Computed values

MoFe7 (space group Im-3m, No. 229) by LDA (VWN) → net magnetic moment μ 1.70 μB/atom
Ti3SrBa2O9 (space group P-3m1, No. 164) by vdW-DF2 → harmonic average of the effective mass of holes over crystal directions 1.203 m_0
Bi2OSI2 (space group P-4m2, No. 115) by DFT (LDA) → calculated band gap Eg 1.08 eV
Ru4Ir (space group Cm), -1.5% uniaxial strain along [010] by DFT-PBE → density of states within about 0.2 eV of the Fermi energy 0.785 states/eV per atom